Simulation summary

With DFT (PBEsol), we obtain for CaMg<sub>3</sub>O<sub>4</sub> (space group Pm-3m) a mixing enthalpy with respect to Fm-3m CaO and Fm-3m MgO of 132.3 meV atom⁻¹.